DFT results

Task: estimate the HISS result for a (110)-cut slab of MgMnRhPt (about 9 Å thick, with Cd for the outermost Mg).
Answer: calculated band gap Eg 0.00 eV

Q: What does r²SCAN give for tetragonal NbPt₃Al₂(101) in P4/mmm (5.5 Å film)?
A: The density of states N(E) averaged over approximately EF ± 0.2 eV is 0.477 states/eV per atom.

Task: estimate the r²SCAN result for Pt2AgSe3 in P-3m1.
Answer: calculated widest band gap in the vicinity of the Fermi level 0.259 eV and calculated HOMO-LUMO gap 0.259 eV

Q: What does r²SCAN+rVV10 give for trigonal K₃Ta₂FeO₉ in P3̄m1?
A: The largest on-site spin moment is 2.367 μB.

Q: What does PBEsol give for monoclinic RuRh₂Pt₆(100) in C2/m (8.2 Å film)?
A: The work function Φ is 5.21 eV.

Q: What does HSEsol give for orthorhombic NaIO₃(100) in Pnma (6.4 Å film)?
A: The electron affinity is 2.80 eV.

Q: What does r²SCAN give for the (311) surface of Ag in Fm-3m (9.8 Å film)?
A: The mean NN distance is 2.836 Å, the slab thickness between the outermost nuclei is 8.432 Å and the separation of the closest pair of atoms is 2.821 Å.

Q: What does PBEsol give for MoRh4Pt4 in I4/mmm?
A: The density of states N(E) averaged over approximately EF ± 0.2 eV is 0.965 states/eV per atom.

Task: estimate the PBEsol+U result for monoclinic ZnTa₂O₆ in C2/m.
Answer: electron band mass 0.88 m₀

Q: What does HSE06+D3(BJ) give for Va_Br⁰ (1-fold site) in monoclinic TeBr₄ in C2/c (30-atom cell)?
A: The calculated HOMO-LUMO gap is 1.420 eV, the total spin magnetic moment of the cell is 1 μB and the largest on-site spin moment is 0.377 μB.

Task: estimate the HSE06 result for rhombohedral Ru₂Ir₂CuAl₃(101̄0) in R3̄m (4.9 Å film).
Answer: calculated band gap Eg 0.00 eV

Task: estimate the rVV10 result for a neutral S vacancy (next to 4 Pb and 2 Sn) in PbCdSn2S4 in Pm (32-atom cell, from the pure elements).
Answer: energy of formation 2.24 eV